Calculated properties

Ge2Sb2SeTe4 in Cm, #8, (010) facet, d_slab = 5.9 Å | r2SCAN+rVV10 | VBM depth below vacuum 4.79 eV
SrTiF6 in R-3m, (11-20) surface, 7.2 Å film | LDA | VBM depth below vacuum 9.57 eV
HfPo in P63/mmc, (10-10) surface, 6.4 Å film | r2SCAN | VBM depth below vacuum 3.75 eV
WSTe in Pm, #6, freestanding sheet, 2 ML | WC | VBM depth below vacuum 4.88 eV